[r²SCAN+rVV10] InP5 in Pmc21: hull distance = 103 meV atom⁻¹, cohesion energy = 3.41 eV/atom, density ρ = 3.51 g cm⁻³
[r²SCAN+U] CaNiMnO(PO4)2 in Pnma: electron effective mass along [010] = 0.33 m_e, electron effective mass me* along the a direction = 8.8 m_e, electron effective mass along [001] = 15 m_e
[r2SCAN meta-GGA] LaRh2P2 in P4/nmm: elastic modulus c11 = 251 GPa, elastic modulus c12 = 108 GPa, elastic modulus c13 = 122 GPa, elastic modulus c33 = 249 GPa, elastic modulus c44 = 87.2 GPa, elastic modulus c66 = 60.5 GPa
[r2SCAN meta-GGA] TiCoSi in Pnma: d ln μ/d ln V of the magnetic moment μ = 2.99, bulk modulus (K) = 184 GPa
[r2SCAN meta-GGA] CrPt6Ga in P4/mmm: bare Drude plasma energy = 4.74 eV, minimum Drude plasma frequency over polarization directions = 4.51 eV, ħω of the lowest plasmon = 21.90 eV, LSPR quality factor −ε′/ε″ (λ = 633 nm) = 0.08, αs (opaque sample) = 36 %, visible light transmittance of a 10 nm film = 16 %
[r2SCAN meta-GGA] Sr2WO5 in Pnma: avg. Bader vol. (Sr) = 16.3 Å³, avg. Bader vol. (W) = 8.6 Å³, avg. Bader vol. (O) = 13.7 Å³
[r2SCAN meta-GGA] LiY4CuO8 in Cmmm: electron effective mass me* along the a direction = 1.0 m_e, electron effective mass along [001] = 1.0 m_e
[r2SCAN meta-GGA] ordered MnCoNiIn0.5Al0.5 in P-4m2: Mn 3d PDOS at EF (states/eV/Mn atom) = 0.28, Co 3d PDOS at EF (states/eV/Co atom) = 0.24, Ni 3d PDOS at EF (states/eV/Ni atom) = 0.16, In 5s PDOS at EF (states/eV/In atom) = 0.030, In 5p PDOS at EF (states/eV/In atom) = 0.22, Al 3p PDOS at EF (states/eV/Al atom) = 0.20
[r2SCAN meta-GGA] FeCo3 in P-1: spontaneous magnetization = 2.24 T, spin polarisation at the Fermi level = -64 %
[r2SCAN meta-GGA] ZrNi4In in F-43m: mean local plus induced spin moment per Ni atom = 0.06 Bohr magnetons
[r²SCAN+rVV10] C15H14N4O5 in P-1: E(VB) − E(VB−1) = 0.29 eV
[r2SCAN meta-GGA] Fe3Rh4Zn in Pmmm: interband ε2 at 3 eV = 21, interband ε2 at 5 eV = 6.1